| crystal | symmetry | functional | result |
|---|---|---|---|
| VO | P21212 | r2SCAN+U | calculated VBM–CBM gap 1.02 eV |
| MnCo4InAl2 | I4/mmm | r²SCAN | modulus of rigidity 100 GPa; modulus of elasticity in tension 244 GPa |